Calculated properties

- Mg diffusion along the Σ3 (111)[1-10] symmetric tilt grain boundary in bcc Mo: PBEsol (remark: the same calculation in r2SCAN missed its lab check) energy difference between substitutional Mg and the most stable state of Mg there 0.00 eV, relative stability of the Mg_Mo–V_Mo pair (energy above the most stable Mg state there) 0.97 eV, energy penalty for Mg as an interstitial or interstitialcy relative to its most stable state there 1.03 eV